We ran r2SCAN+rVV10 on initially bare anatase TiO2(001), after adsorbing 1.6 HCl per nm² (1.28 nm² cell) (remark: a rebuilt layer, which a real surface needn't reach; the starting surface has a lower form) and found that its mean Bader charge (added H bonded to 1 O) is 0.63 e and its mean H-O bond length (added H bonded to 1 O) is 0.980 Å.

We ran optB88-vdW//rev-vdW-DF2 on MoCl₄* → MoCl₃* + Cl* on Mo(321) precovered with 12.6 NH/nm² (A = 1.11 nm²) (remark: the same calculation in rev-vdW-DF2 missed its lab check on clean surfaces' barriers; it may split as it lands) and found that its activation barrier from the adsorbed reactant is 0.97 eV.

When F-43m AlP containing 7.6×10²⁰ cm⁻³ of Cd_Al defects (3.12% of Al sites) (without spin-orbit coupling, periodic arrangement of neutral dopant atoms, undoped bulk r2SCAN cell dimensions) is calculated with TASK on r2SCAN geometries (remark: not checked against measurements), the Fermi level below the valence band edge is 0.103 eV and the Fermi level below the conduction band edge is 2.481 eV.

We ran RPBE//rev-vdW-DF2 on CH₃CH(CH₃)NCCH₂ on the Ni/Si-terminated NiSi(010) surface (b < a < c setting) (remark: the same calculation in rev-vdW-DF2 missed its lab check) and found that its adsorption energy (negative if bound) is -1.47 eV and its formation energy (against CH4(g), NH3(g) and H2(g)) is 5.31 eV.

When a Si atom (bonded to 4 O at 1.56 to 1.81 Å; 3.0 Å from the defect's centre; 4.8 Å into the amorphous SiO2 from the interface at the C face (000-1) of 4H-SiC) at an O vacancy (charge +2; 2.5 Å into the amorphous SiO2 from the interface at the C face (000-1) of 4H-SiC) in a stack of SiO2 on the polar faces of 4H-SiC is calculated with PBEsol ΔSCF on HSE06 geometries (remark: atoms' shifts narrowly missed their lab check; one small model of the interface; atoms move off their sites; a final state kept from drawing electrons into an empty level; the frozen core made Si's shifts 12% too large in test molecules), the final-state (screening) part of the Si 2p shift (relative to the same atom without the defect) is 0.04 eV.

We ran LDA on a bilayer of GaSe-type Ga2SSe (Se-Ga-Ga-S from the bottom) on ZrS2 in AbC AbbA stacking (sites lettered from the bottom, anions in capitals, strained to a common lattice) (remark: not checked against measurements) and found that its interlayer spacing between the facing atomic planes is 2.879 Å, its electrostatic potential step (vacuum above minus below) is -63.1 mV, its interlayer shear mode of rigid layers is 20.0 cm-1 and its interlayer breathing mode of rigid layers is 36.8 cm-1.

When a surface N atom (bonded to 3 Ti, and to W of the adsorbate; 0.3 Å above the adsorbate-free surface's top heavy atom) beside the adsorbed product of the step N-H* + WF6 → N-WF5* + HF on TiN(111), with a full layer of NH in the places of the next N (coverage 1.08 per nm²) is calculated with r2SCAN ΔSCF on r2SCAN+rVV10 geometries (remark: its lab check passed, but had no case like this; an idealized termination; the product may have lower forms), the core-level N 1s binding energy (from the Fermi level, calibrated to one measured line) is 396.74 eV, the core-level N 1s binding-energy shift (relative to the substrate's own line) is -0.48 eV, the initial-state part of the N 1s shift (relative to the substrate's own line) is -0.53 eV and the final-state (screening) part of the N 1s shift (relative to the substrate's own line) is 0.05 eV.

We ran r2SCAN on S off-centre on a vacant Ir site in Ir [Fm-3m] (108-site supercell) (remark: not checked against measurements) and found that its site preference energy (by which it's more stable than interstitial S, with any replaced atom going to the bulk) is 2.47 eV.